Simulation summary

VASP (vdW-DF2) predicts that the CH3Cl system under study has a lattice energy of 39.9 kJ mol⁻¹, a volume occupied by one mole of 37.5 cm³/mol and a ρ_calc of 1.35 g/cc.